Computed values

r2SCAN+rVV10 run on bare Ge(111), with adatoms and rest atoms (2×2), etch step COF2(g) → COF (on 1 Ge) + F (on 1 Ge) (COF2 breaking its C-F bond), 1.66 nm² cell (remark: other bonds change too) finished: zero-point correction to the activation barrier (from an intermediate) = -0.06 eV, change in zero-point energy from the separated reactants to the transition state = -0.05 eV
r2SCAN+rVV10 run on Si(111), with one H on each top Si atom, etch step (*Si)3Si(CH3) + HCl(g) → (*Si)2SiCl(CH3) + *SiH (HCl breaking the Si-Si back bond), 1.15 nm² cell finished: change in zero-point energy from the adsorbed reactant to the transition state = -0.04 eV, change in zero-point energy from the separated reactants to the transition state = -0.02 eV, vibrational zero-point correction to ΔE_ads of the unreacted molecule = 0.02 eV, ZPE(product) − ZPE(separated reactants) = 0.08 eV
r2SCAN+rVV10 run on amorphous SiO2 with 4.1 F per nm², etch step (*O)2SiF2 + HF(g) + H2O(g) → (*O)SiF3 + *OH + H2O(g) (HF breaking the Si-O back bond, with H2O as the proton's relay; once the site has reacted with 1 HF), at the Si that starts bonded to F at 1.56, F at 1.57, O at 1.60 and O at 1.60 Å, whose 1.60 Å bond breaks, 1.45 nm² cell (remark: one patch of a glass that a learned potential made; one site of one small amorphous model; the saddle covers only a later part of the step; the surface is metastable, as it has a lower form) finished: change in zero-point energy from the adsorbed reactant to the transition state = 0.02 eV, change in zero-point energy from the separated reactants to the transition state = 0.20 eV
r2SCAN+rVV10 run on hydroxylated monoclinic HfO2(-111), with 2.3 terminal OH, 2.3 bridging OH and 2.3 H2O per nm², reaction O-H* + SiH3(NiPr2) → O-SiH3* + HNiPr2 (first ligand exchange), 1.31 nm² cell finished: difference in zero-point energy between the transition state and the adsorbed state = -0.06 eV, ZPE correction to the apparent activation barrier, measured from the separated reactants = -0.04 eV, zero-point vibrational contribution to ΔE_ads in the pre-reaction state = 0.02 eV, difference in zero-point energy between the separated products and the separated reactants (products minus reactants) = 0.06 eV